hydroxylated m-HfO<sub>2</sub>(-111) with terminal and bridging OH coverages of 2.3 and 2.3 nm⁻², surface Hf atom (bonded to 6 O, and to O of the adsorbate; 2.0 Å below the adsorbate-free surface's top heavy atom) beside the adsorbed product of the step O-HfI3* + H2O → O-HfI2(OH)* + HI (earlier: HfI4 binds at O-H and loses I as HI), surface coverage 0.76 nm⁻² by HSE06 ΔSCF on r2SCAN+rVV10 geometries (remark: its lab check passed, but had no case like this; the product may have lower forms; less sure for a transition metal in a compound) → ΔBE(Hf 4f7/2) vs. the substrate peak 0.10 eV